[r2SCAN-L] chalcopyrite AgFeSe2 (I-42d): atomic volume = 24.3 Å³/atom
[BLYP] hexagonal diiron phosphide (P-62m): ΔH_f = -0.28 eV/atom [measured: formation enthalpy = -39 kcal/mol (298 K)]